First-principles data

LiFeS2 [P-3m1, No. 164] | GGA-PBE | net magnetization: 0.25 μ_B/atom
lithium manganese(III) oxide [P2/c, No. 13] | revPBE | net magnetization: 0.00 μ_B/atom
Sn2VSe6, sheet | DFT-LDA | net magnetization: 0.09 μ_B/atom
Ag2VAsO6 [P-1, No. 2] | PBE+U | net magnetization: 0.00 μ_B/atom
ZnCdCuO3 [P4mm, No. 99] | r²SCAN+rVV10 | net magnetization: 0.03 μ_B/atom
MnFeB8 [C2/m, No. 12], on the lattice of MoFeB8 | GGA-PBE | net magnetization: 0.05 μ_B/atom
FeSbSe4 [P-6m2] | GGA-PBE | net magnetization: 0.31 μ_B/atom
Bi2MnAlO6 [P4/mmm, No. 123] | DFT-LDA (remark: doubtful) | net magnetization: 0.27 μ_B/atom